First-principles data

[transition-state theory on CCSD(T)//PBE0-D3(BJ)] gas-phase reaction TaCl4(NHMe) → TaHCl4 + HN=CH2 (remark: not checked against measurements; the saddle lies below the separated products): log10 of the high-pressure rate constant in s⁻¹ (400 °C) = -1.5